Calculated properties

r²SCAN gives La5YGe4 [Cc] (remark: the magnetic order is undecided) a magnetization M of 0.00 μ_B/atom. r2SCAN+U+rVV10 predicts that Co2ClF3 [C2/m] has a magnetization M of 0.08 μ_B/atom. r²SCAN predicts that Al2RuSi [P6_3/mmc, hexagonal] has a magnetization M of 0.00 μ_B/atom. r2SCAN+U predicts that Si5O6 [P-4m2, tetragonal] has a magnetization M of 0.00 μ_B/atom.